DFT results

r2SCAN+rVV10 run on orthorhombic PbO(100) with a face-centered cubic Au(110) overlayer, coincidence cell 2 finished: shortest interfacial contact distance = 2.81 Å, interface dipole = 1.31 eV
r2SCAN+rVV10 run on Pm-3n Nb3Ge(110) on Ima2 Ca2Ga2O5(010) finished: shortest interfacial contact distance = 1.86 Å, interface dipole = -0.704 eV
r2SCAN+rVV10 with HSE06 band edges run on rhombohedral KLaTe₂(0001) deposited on monoclinic Te₂O₅(10-1), coincidence cell 3 finished: band offset VBM(KLaTe₂) − VBM(Te₂O₅) = 2.37 eV, band offset CBM(KLaTe₂) − CBM(Te₂O₅) = 0.997 eV
r2SCAN+rVV10 run on tetragonal Ba₃TiS₅(001) with a face-centered cubic Au(100) overlayer finished: shortest interfacial contact distance = 2.38 Å, interface dipole = 1.52 eV